First-principles data

Q: What does HSE06 give for the B–vacancy complex (B_C–V_C) in 3C-CSi (space group #216) (3C polytype, charge 0, spin 1/2, about Cs symmetry, nucleus: Si with 3 C at 1.87 to 1.92 Å, with the most spin)?
A: The local spin population from Voronoi analysis is 0.180 electrons, the atomic s spin population ρs (PAW sphere) is 0.018 electrons, the l = 1 component of the spin population in the atom's PAW sphere is 0.059 electrons and the integrated d spin density inside the atomic PAW sphere is 0.007 electrons.

Q: What does PBEsol on HSE06 geometries give for substitutional Ge on the La site (Ge_La) in hexagonal La₂O₃ (space group #164) (charge -2, spin 1/2, about C1 symmetry, nucleus: La with 7 O at 2.33 to 3.15 Å, 3.71 Å from the atom with the most spin) (remark: this charge is never the stable one)?
A: The local spin population from Voronoi analysis is 0.044 electrons.

Q: What does r2SCAN on HSE06 geometries give for the N–O complex (N_P–O_P) in GaP (charge 0, spin 1/2, about Cs symmetry, nucleus: P with 4 Ga at 2.35 to 2.43 Å, 2.43 Å from the atom with the most spin, mean of 2 alike)?
A: The local spin population from Voronoi analysis is 0.071 electrons.

Task: estimate the r2SCAN on HSE06 geometries result for the In–S complex (In_Si–S_Si) in Si (charge 0, spin 1/2, about C3v symmetry, nucleus: Si with 4 Si at 2.35 to 2.36 Å, 3.86 Å from the atom with the most spin, mean of 3 alike) (remark: probably depends on the cell's size).
Answer: local spin population from Voronoi analysis 0.009 electrons

Q: What does PBEsol on HSE06 geometries give for F on O's site next to F on O's site in HfZrO4 (space group Pc) (polar orthorhombic phase, Hf and Zr in alternate (001) planes, charge +1, spin 1/2, on the O site with 1 Hf and 2 Zr at a mean 2.11 Å and the O site with 2 Hf and 1 Zr at a mean 2.11 Å, about C1 symmetry, nucleus: Zr with 5 O at 2.13 to 2.22 Å and 2 F at 2.18 to 2.33 Å, with the most spin) (remark: this charge is never the stable one)?
A: The local spin population from Voronoi analysis is 0.381 electrons.

Task: estimate the DD-PBE0 on HSE06 geometries result for the Sr–Ta complex (Sr_Hf–Ta_Hf) in polar orthorhombic HfO₂ (space group #29) (charge 0, spin 1/2, about C1 symmetry, nucleus: Hf with 7 O at 2.02 to 2.25 Å, 2.08 Å from the atom with the most spin) (remark: this charge is never the stable one; the electron may be partly the host's own).
Answer: local spin population from Voronoi analysis -0.013 electrons